Simulation summary

tungstenite (tungsten disulphide) (P6₃/mmc), (O_S + Nb_W) complex
functional: HSE06 hybrid DFT
net spin moment (charge -1): 0 μB

HfZrO4 (Pc), F on O's site next to Si on Hf's site, an ordered alloy
functional: HSE06 hybrid DFT
remark: some electrons of F_O–Si_Hf(-2) may be the host's own
net spin moment (charge -2): 1 μB